Simulation summary

Compound	Space group	Functional	Remark	Formation energy per atom [eV atom⁻¹]
titanium zirconium nitride Ti4ZrN4	I4/m, no. 87	TM	doubtful: it includes the strain energy of another functional's geometry	-1.69